{"formula": "tetragonal Mg5Au3", "sg": "I4/mcm", "xc": "DFT-r2SCAN", "N_5d(EF) of Au in states/(eV·Au atom)": 0.021}
{"formula": "monoclinic CuPtF6", "sg": "Cc", "xc": "r2SCAN+U", "energy above the hull (EAH) [meV atom⁻¹]": 0.0, "mass density [g/cc]": 6.47, "ΔEf with SOC [eV per atom]": -1.697}